## polar orthorhombic (Pca21) Hf₀.₅Zr₀.₅O₂ with Er on 6.25% of the cation sites and compensating vacancies on 1.56% of the O sites, zero stress, one Hf₁₅Zr₁₅Er₂O₆₃ SQS supercell, coherent switching, oxygen moving across the cation planes, Pbcm pathway
DFT-LDA results
remark: the same calculation in r2SCAN+rVV10 missed its lab check; real films switch at far lower fields
E_c,int from the path's maximum slope, forward direction: 18.2 MV/cm
intrinsic coercive field from the maximum slope of the switching path, backward: 16.6 MV/cm

## epitaxial Ni strained to the in-plane lattice of Zn(0001)
r2SCAN+rVV10 results
remark: this method missed its lab check on wetting
ΔE_f (ML 1) per atom vs. unstrained bulk metal, negative for wetting: 0.62 eV
formation energy per atom of monolayer 2 relative to the unstrained bulk metal: 0.09 eV
formation energy per atom of monolayer 3 relative to the unstrained bulk metal: 0.05 eV
change in surface free energy from the first ML at 0 K, with the metal chemical potential set to the bulk metal: 1.71 J/m^2
binding energy per atom of the first monolayer relative to free atoms (positive = bound): 4.23 eV
energy per atom for the first ML to go subsurface, under the outermost substrate layer: -0.76 eV

## InGaZnO₄ (amorphous, quench rate = 3 K/ps), O atom (bonded to 3 In; 1.77 Å from the defect) at interstitial H (charge -1; as a hydroxyl; nearest metals Ga at 2.4 Å, In at 2.5 Å, In at 2.8 Å, In at 3.2 Å and Zn at 3.3 Å)
r2SCAN meta-GGA results
remark: not checked against measurements; a learned potential made the glass; it may ionize in a larger cell; metals trap two of the electrons, and in HSE06 such forms are almost never as stable as charge +1; includes a lasting rearrangement of the glass; without the cell's charged background, about 0.2 eV higher per unit of positive charge; with the core hole its sign may differ
initial-state O 1s core-level binding energy shift relative to the O average in the defect-free film: -0.13 eV
defect-induced initial-state shift in the O 1s binding energy of the same atom: 0.53 eV

## gas-phase reaction ZrBr4 + H2O → ZrBr3(OH) + HBr
PBE0-D3(BJ) results
transition-state imaginary wavenumber (magnitude): 408 cm-1
TS O-H bond distance (cleaving bond): 1.437 Å
TS Zr-Br bond distance (cleaving bond): 3.018 Å
internuclear distance of the partially formed Br-H bond in the activated complex: 1.540 Å
internuclear distance of the partially formed Zr-O bond in the activated complex: 2.006 Å